DFT results

formula	space group	method	minimum optical phonon frequency ω_min at the Γ point (imaginary modes negative) [1/cm]
Zr6CBi	R-3	DFT-PBEsol	60.94